DFT results

We ran r2SCAN meta-GGA on Y6Ga2Al (Immm) (element: Al) and found that its average screening-induced shift of the aluminum 2p3/2 level is -0.01 eV.

When MnAl4 (I4/m) is calculated with r2SCAN meta-GGA, the average screening-induced shift of the aluminum 2p3/2 level is 0.05 eV.